Relaxed structures from a DFT study of a 6-layer stack of MoS2 in AbA BcB AbA CaC AbA BcB stacking; sites lettered from the bottom, anions in capitals

They can include metastable forms, forms that only their symmetry keeps from distorting, and reference structures, such as a clean host or a free molecule. Many lattices were held, and may come from another functional.

A free-standing sheet (6 Mo and 12 S atoms), relaxed in r2SCAN+rVV10:
18
Lattice="2.7463 -1.5856 0 2.7463 1.5856 0 0 0 49" pbc="T T F"
S 0 0 7.404
Mo 1.831 0 8.962
S 0 0 10.521
S 1.831 0 13.624
Mo 3.662 0 15.182
S 1.831 0 16.741
S 0 0 19.836
Mo 1.831 0 21.394
S 0 0 22.952
S 3.662 0 26.046
Mo 0 0 27.605
S 3.662 0 29.163
S 0 0 32.259
Mo 1.831 0 33.817
S 0 0 35.376
S 1.831 0 38.48
Mo 3.662 0 40.039
S 1.831 0 41.597

A free-standing sheet (6 Mo and 12 S atoms), relaxed in rev-vdW-DF2:
18
Lattice="2.7394 -1.5816 0 2.7394 1.5816 0 0 0 49" pbc="T T F"
S 0 0 7.532
Mo 1.826 0 9.103
S 0 0 10.675
S 1.826 0 13.691
Mo 3.653 0 15.262
S 1.826 0 16.834
S 0 0 19.848
Mo 1.826 0 21.421
S 0 0 22.992
S 3.653 0 26.007
Mo 0 0 27.579
S 3.653 0 29.151
S 0 0 32.166
Mo 1.826 0 33.737
S 0 0 35.31
S 1.826 0 38.326
Mo 3.653 0 39.897
S 1.826 0 41.469

A free-standing sheet (6 Mo and 12 S atoms), relaxed in optB86b-vdW:
18
Lattice="2.7376 -1.5805 0 2.7376 1.5805 0 0 0 49" pbc="T T F"
S 0 0 7.475
Mo 1.825 0 9.047
S 0 0 10.619
S 1.825 0 13.657
Mo 3.65 0 15.229
S 1.825 0 16.801
S 0 0 19.837
Mo 1.825 0 21.41
S 0 0 22.982
S 3.65 0 26.018
Mo 0 0 27.59
S 3.65 0 29.163
S 0 0 32.199
Mo 1.825 0 33.77
S 0 0 35.344
S 1.825 0 38.381
Mo 3.65 0 39.953
S 1.825 0 41.525

A free-standing sheet (6 Mo and 12 S atoms), relaxed in LDA:
18
Lattice="2.7023 -1.5602 0 2.7023 1.5602 0 0 0 49" pbc="T T F"
S 0 0 7.915
Mo 1.802 0 9.471
S 0 0 11.031
S 1.802 0 13.919
Mo 3.603 0 15.477
S 1.802 0 17.035
S 0 0 19.932
Mo 1.802 0 21.492
S 0 0 23.049
S 3.603 0 25.95
Mo 0 0 27.508
S 3.603 0 29.067
S 0 0 31.965
Mo 1.802 0 33.523
S 0 0 35.082
S 1.802 0 37.971
Mo 3.603 0 39.528
S 1.802 0 41.086
